DFT results

aqueous cleavage of the Hf-O bond of Hf(OH)3-OZr(OH)3 (a cluster model of doped or mixed HfO2) by HF2⁻, 1 M etchant, 3 more waters treated explicitly, bond from the metal to the incoming group forms first / ωB97M-V/SMD//B3LYP-D4 (remark: this method missed its lab check; includes the metal's uptake of water; the metal may hold too few waters; forms with a further bridge, which can be much lower, were left out) / ΔE_elec of the reactant complex vs. separated reactants: -151.9 kJ mol⁻¹ / electronic energy change from the separated reactants to the first transition state (forming the Hf-F bond): -141.0 kJ mol⁻¹ / electronic energy of the 1st intermediate (target bond intact, non-water ligand added to the metal) minus the sum of the electronic energies of the isolated reactants: -201.0 kJ mol⁻¹ / electronic energy of the second transition state relative to the separated reactants (Hf-F forms and H transfer): -141.7 kJ/mol / relative electronic energy of intermediate 2 with the bond uncleaved and a new ligand other than water at the metal center (separated reactants = 0): -234.4 kJ mol⁻¹ / ΔE_elec of the third TS (2 H transfers) relative to the isolated reactants: -171.5 kJ mol⁻¹
H₃PO₄-induced splitting of Si(OSiH₃)₂F-OSiH₃ (SiO₂ model cluster) at its Si–O bond under aqueous conditions, 3 additional explicit water molecules, 1 M etchant, associative mechanism / ωB97M-V/SMD//B3LYP-D4 (remark: this method missed its lab check) / ΔE_elec of the reactant complex vs. separated reactants: -47.2 kJ mol⁻¹ / electronic energy change from the separated reactants to the first transition state (forming the Si-O bond): -30.8 kJ mol⁻¹ / ΔE_elec of the first intermediate (adduct) vs. separated reactants: -38.0 kJ mol⁻¹ / electronic energy change from the isolated reactants to transition state 2 (hydrogen transfer): -14.8 kJ mol⁻¹ / INT2 (adduct) electronic energy relative to infinitely separated reactants: -25.2 kJ mol⁻¹ / electronic energy change from the separated reactants to transition state 3 (Si-O bond dissociation): -23.1 kJ mol⁻¹
the aqueous cleavage of the Si-N bond of Si(NH2)2(OH)-NHSiH3 (a cluster model of silicon nitride) by acid hydrolysis with H3O⁺, no further explicit waters, etchant at 1 mol/L, associative path / ωB97M-V/SMD//B3LYP-D4 (remark: this method missed its lab check; with so few waters the separated reactants lie too high, so the etchant seems too reactive) / ΔE_elec of the reactant complex vs. separated reactants: -123.7 kJ mol⁻¹ / electronic energy of the first transition state (Si–O bond formation with hydrogen transfer) with respect to the isolated reactants: -62.7 kJ mol⁻¹ / ΔE_elec of the first intermediate (adduct) vs. separated reactants: -196.7 kJ mol⁻¹ / electronic energy change from the isolated reactants to transition state 2 (hydrogen transfer): -60.2 kJ mol⁻¹ / INT2 (adduct) electronic energy relative to infinitely separated reactants: -173.1 kJ mol⁻¹ / electronic energy change from the separated reactants to transition state 3 (Si-N bond dissociation): -138.1 kJ mol⁻¹
aqueous cleavage of the Ge-N bond of Ge(OH)3-NHGeH3 (a cluster model of germanium oxynitride) by OH⁻, 3 additional explicit water molecules, 1 M etchant, associative mechanism / ωB97M-V/SMD//B3LYP-D4 (remark: this method missed its lab check) / ΔE_elec of the reactant complex vs. separated reactants: -80.4 kJ mol⁻¹ / electronic energy of the first transition state (Ge–O bond formation with hydrogen transfer) with respect to the isolated reactants: -41.4 kJ mol⁻¹ / ΔE_elec of the first intermediate (adduct) vs. separated reactants: -94.3 kJ mol⁻¹ / electronic energy change from the isolated reactants to transition state 2 (hydrogen transfer): -59.9 kJ mol⁻¹ / INT2 (adduct) electronic energy relative to infinitely separated reactants: -79.0 kJ mol⁻¹ / electronic energy of the third transition state (hydrogen transfer) with respect to the separated reactants: -64.2 kJ mol⁻¹
the aqueous cleavage of the Si-H bond of Si(GeH3)(OH)2-H (a cluster model of SiGe) by F⁻, 3 further explicit waters, etchant at 1 mol/L, associative path / ωB97M-V/SMD//B3LYP-D4 (remark: this method missed its lab check) / ΔE_elec of the reactant complex vs. separated reactants: -57.9 kJ mol⁻¹ / electronic energy change from the separated reactants to the first transition state (forming the Si-F bond): -43.0 kJ mol⁻¹ / ΔE_elec of the first intermediate (adduct) vs. separated reactants: -55.0 kJ mol⁻¹ / TS2 electronic energy (Si-H bond breaks, vs. free reactants): 9.4 kJ mol⁻¹ / electronic energy of the second intermediate (bond cleaved, new group on the central atom) relative to the separated reactants: -6.3 kJ mol⁻¹ / electronic energy of the third transition state (hydrogen transfer) with respect to the separated reactants: 15.0 kJ mol⁻¹
Si-Si scission by HF₂⁻(aq) (Si model cluster: Si(SiH₃)₂(OH)-SiH₃), 1 further explicit water, etchant at 1 mol/L, associative path / ωB97M-V/SMD//B3LYP-D4 (remark: this method missed its lab check; with so few waters the separated reactants lie too high, so the etchant seems too reactive) / ΔE_elec of the reactant complex vs. separated reactants: -36.8 kJ mol⁻¹ / electronic energy change from the separated reactants to the first transition state (forming the Si-F bond): -9.9 kJ mol⁻¹ / ΔE_elec of the first intermediate (adduct) vs. separated reactants: -24.2 kJ mol⁻¹ / electronic energy of the second intermediate (bond cleaved, new group on the central atom) relative to the separated reactants: 17.6 kJ mol⁻¹ / electronic energy of the third transition state (hydrogen transfer) with respect to the separated reactants: 20.1 kJ mol⁻¹ / electronic energy change from the isolated reactants to the product complex: -155.0 kJ mol⁻¹
the aqueous cleavage of the Si-N bond of Si(OH)F2-NHSiH3 (a cluster model of silicon nitride) by HF2⁻, 3 further explicit waters, etchant at 1 mol/L, associative path / ωB97M-V/SMD//B3LYP-D4 (remark: this method missed its lab check) / ΔE_elec of the reactant complex vs. separated reactants: -50.5 kJ mol⁻¹ / electronic energy change from the separated reactants to the first transition state (forming the Si-F bond): -43.0 kJ mol⁻¹ / ΔE_elec of the first intermediate (adduct) vs. separated reactants: -79.5 kJ mol⁻¹ / electronic energy change from the isolated reactants to transition state 2 (hydrogen transfer): -69.8 kJ mol⁻¹ / INT2 (adduct) electronic energy relative to infinitely separated reactants: -81.8 kJ mol⁻¹ / electronic energy change from the isolated reactants to the product complex: -123.3 kJ mol⁻¹
OH⁻ attack on Si(OH)₃-Cl in water leading to Si–Cl cleavage, reactants plus 3 explicit H2O, etchant conc. 1 M, direct non-adduct route / ωB97M-V/SMD//B3LYP-D4 (remark: this method missed its lab check) / ΔE_elec of the reactant complex vs. separated reactants: -103.4 kJ mol⁻¹ / electronic energy of the transition state relative to the separated reactants (Si-O forms, Si-Cl breaks and 2 H transfers): -58.0 kJ/mol / electronic energy change from the isolated reactants to the product complex: -196.4 kJ mol⁻¹
wet-etch step in which aqueous HF₂⁻ breaks the Hf-O bond of the HfO₂ cluster model Hf(OH)₃-OHf(OH)₃, no further explicit waters, etchant at 1 mol/L, a path on which the metal first binds the new group / ωB97M-V/SMD//B3LYP-D4 (remark: this method missed its lab check; includes the metal's uptake of water; the metal may hold too few waters; with so few waters the separated reactants lie too high, so the etchant seems too reactive; forms with a further bridge, which can be much lower, were left out) / ΔE_elec of the reactant complex vs. separated reactants: -53.7 kJ mol⁻¹ / electronic energy of the first transition state (Hf–F bond formation with hydrogen transfer) with respect to the isolated reactants: -46.9 kJ mol⁻¹ / electronic energy of the 1st intermediate (target bond intact, non-water ligand added to the metal) minus the sum of the electronic energies of the isolated reactants: -121.1 kJ mol⁻¹ / electronic energy at the second saddle point (forming Hf···F bond) with the separated reactants taken as zero: -96.1 kJ mol⁻¹ / relative electronic energy of intermediate 2 with the bond uncleaved and a new ligand other than water at the metal center (separated reactants = 0): -181.0 kJ mol⁻¹ / electronic energy of the third transition state (hydrogen transfer) with respect to the separated reactants: -94.7 kJ mol⁻¹
cleavage of the Si–N bond of the silicon nitride cluster model Si(NHSiH₃)(OH)₂-NHSiH₃ by H₃PO₄ in aqueous solution, 3 additional explicit water molecules, 1 M etchant, associative mechanism / ωB97M-V/SMD//B3LYP-D4 (remark: this method missed its lab check) / ΔE_elec of the reactant complex vs. separated reactants: -52.8 kJ mol⁻¹ / electronic energy change from the separated reactants to the first transition state (forming the Si-O bond): -38.8 kJ mol⁻¹ / electronic energy of the adduct intermediate relative to the separated reactants: -86.1 kJ mol⁻¹ / TS2 electronic energy (Si-N bond breaks, vs. free reactants): -57.5 kJ mol⁻¹ / electronic energy change from the isolated reactants to the product complex: -112.2 kJ mol⁻¹
the aqueous cleavage of the Ge-O bond of Ge(OH)3-OGeH3 (a cluster model of GeO2) by HF2⁻, 3 further explicit waters, etchant at 1 mol/L, associative path / ωB97M-V/SMD//B3LYP-D4 (remark: this method missed its lab check) / ΔE_elec of the reactant complex vs. separated reactants: -59.4 kJ mol⁻¹ / electronic energy change from the separated reactants to the first transition state (forming the Ge-F bond): -39.3 kJ mol⁻¹ / ΔE_elec of the first intermediate (adduct) vs. separated reactants: -62.2 kJ mol⁻¹ / electronic energy change from the isolated reactants to transition state 2 (hydrogen transfer): -51.5 kJ mol⁻¹ / INT2 (adduct) electronic energy relative to infinitely separated reactants: -69.4 kJ mol⁻¹ / electronic energy change from the separated reactants to transition state 3 (Ge-O bond dissociation): -51.6 kJ mol⁻¹
aqueous-phase Si–O bond scission in the SiO₂ cluster model Si(OSiH₃)₂F-OSiH₃ by HF in the presence of H₃PO₄, associative reaction path, 1 M etchant as a preformed complex, 3 added explicit waters / ωB97M-V/SMD//B3LYP-D4 (remark: this method missed its lab check) / ΔE_elec of the reactant complex vs. separated reactants: -36.8 kJ mol⁻¹ / electronic energy of the first transition state (Si–F bond formation with hydrogen transfer) with respect to the isolated reactants: -16.6 kJ mol⁻¹ / ΔE_elec of the first intermediate (adduct) vs. separated reactants: -36.2 kJ mol⁻¹ / electronic energy change from the isolated reactants to transition state 2 (hydrogen transfer): -23.4 kJ mol⁻¹ / INT2 (adduct) electronic energy relative to infinitely separated reactants: -26.0 kJ mol⁻¹ / electronic energy change from the separated reactants to transition state 3 (Si-O bond dissociation): -19.7 kJ mol⁻¹